First-principles data

formula, space group, method, magnetic moment per atom [μB/atom]
monoclinic Li2NpGeSe4, P2/m, DFT-r2SCAN, 0.00
tetragonal ScFe2BP, I4mm, DFT-r2SCAN, 0.95
cubic Ra2LaRuO6, Fm-3m, DFT-r2SCAN, 0.00
rhombohedral Li2AcPuO6, R-3, r²SCAN+U, 0.00
V4MoMn, P4/mmm, DFT-r2SCAN, 0.00
tetragonal CeIr4B4, P42/n, DFT-r2SCAN, 0.00
Li3Cd2RuO6, C2/m, DFT-r2SCAN, 0.00
monoclinic FeRh6Ga, C2/m, DFT-r2SCAN, 0.00